Crystal & Symmetry & Functional & Result \\
\hline
La$_{2}$CoGe & R3m, #160 & LDA & density of states within about 0.2 eV of the Fermi level 1.092 states/eV per atom; mean Fermi velocity 2.202 10⁵ m/s \\
Sc$_{5}$Co$_{4}$Ni & P4/mmm, #123 & rMS-RPBEl & density of states within about 0.2 eV of the Fermi level 0.429 states/eV per atom; spin polarisation near the Fermi level 29.40 %; largest spin moment on one atom 1.004 μB \\